Computed values

r2SCAN run on cubic Zr2C [Fd-3m] finished: atomic volume = 17 A^3/atom